Calculated properties

Compound & Space group & Case & Method & Result \\
\hline
Ni3Al5 & C2/m & - & EAM (force field) & Voigt–Reuss–Hill shear modulus 56.85 GPa; Young's modulus (Voigt–Reuss–Hill average) 149.9 GPa; Poisson's ratio (Voigt–Reuss–Hill average) 0.318; polycrystalline P-wave velocity 6.510 km s⁻¹; polycrystalline shear wave velocity 3.362 km s⁻¹; Debye temperature from elastic constants 478.6 K \\
Hg$_6$SSe$_2$Te$_3$ & Pmm2 & - & r²SCAN & Voigt–Reuss–Hill shear modulus 11.08 GPa; Young's modulus (Voigt–Reuss–Hill average) 30.75 GPa; Poisson's ratio (Voigt–Reuss–Hill average) 0.387; polycrystalline P-wave velocity 2.791 km s⁻¹; polycrystalline shear wave velocity 1.198 km s⁻¹; Debye temperature from elastic constants 127.2 K \\
SrCaNI & P6$_3$mc & - & GGA-PBEsol & Voigt–Reuss–Hill shear modulus 30.93 GPa; Young's modulus (Voigt–Reuss–Hill average) 77.19 GPa; relative energy E$_{rel}$ (reference: R-3m structure) -1.88 meV atom⁻¹; Poisson's ratio (Voigt–Reuss–Hill average) 0.248; polycrystalline P-wave velocity 4.462 km s⁻¹ \\
BaLaFeSnO$_6$ & Pc & keeping the SrLaFeSnO$_6$ lattice & GGA-PBEsol & Voigt–Reuss–Hill shear modulus 73.15 GPa; Young's modulus (Voigt–Reuss–Hill average) 193.3 GPa; maximum local spin moment 3.850 Bohr magnetons; Poisson's ratio (Voigt–Reuss–Hill average) 0.322; polycrystalline P-wave velocity 6.232 km s⁻¹; polycrystalline shear wave velocity 3.196 km s⁻¹ \\
TiMnCo$_4$ & F-43m & - & MACE-MPA-0 (machine-learned potential) & Voigt–Reuss–Hill shear modulus 71.10 GPa; Young's modulus (Voigt–Reuss–Hill average) 186.2 GPa; single-crystal elastic constant C11 242.2 GPa; single-crystal elastic constant C12 122.8 GPa; single-crystal elastic constant C44 79.88 GPa; Poisson's ratio (Voigt–Reuss–Hill average) 0.309 \\
MgCuP & P4/nmm & - & GGA-PBEsol & Voigt–Reuss–Hill shear modulus 47.09 GPa; Young's modulus (Voigt–Reuss–Hill average) 122.1 GPa; single-crystal elastic constant C11 183.6 GPa; single-crystal elastic constant C12 31.19 GPa; single-crystal elastic constant C13 75.49 GPa; single-crystal elastic constant C33 172.1 GPa \\
Na$_2$NiH$_4$ & I4/mmm & - & PET-OMat-S (machine-learned potential) & Voigt–Reuss–Hill shear modulus 29.12 GPa; Young's modulus (Voigt–Reuss–Hill average) 70.20 GPa; single-crystal elastic constant C11 96.29 GPa; single-crystal elastic constant C12 19.94 GPa; single-crystal elastic constant C13 22.24 GPa; single-crystal elastic constant C33 50.51 GPa \\
V$_4$Re & I4/m & - & PET-OMat-S (machine-learned potential) & Voigt–Reuss–Hill shear modulus 50.89 GPa; Young's modulus (Voigt–Reuss–Hill average) 141.1 GPa; single-crystal elastic constant C11 281.6 GPa; single-crystal elastic constant C12 187.6 GPa; single-crystal elastic constant C13 147.6 GPa; single-crystal elastic constant C33 340.8 GPa \\